DFT (LDA) predicts that Ga2Se2Te [R-3m, no. 166] has a DOS near EF (about ±0.2 eV) of 0.305 states/eV per atom. DFT (r2SCAN) gives W3Ge2Si4 [Cm, no. 8] (+1.5% biaxial strain in the (001) plane) a DOS near EF (about ±0.2 eV) of 0.111 states/eV per atom, a total energy per atom referenced to zero strain of 9.520 meV atom⁻¹ and a mean in-plane normal stress in the tension-positive convention of 7.179 GPa. DFT (r2SCAN) predicts that GaB2N2Sb [Cm, no. 8] (on the lattice of AlB2N2Sb) (remark: doubtful) has a DOS near EF (about ±0.2 eV) of 0.131 states/eV per atom. DFT-PBEsol gives AgCu4Al5 [C2/m, no. 12] (+3.6% uniaxial strain along [010], other dimensions held) a DOS near EF (about ±0.2 eV) of 0.218 states/eV per atom.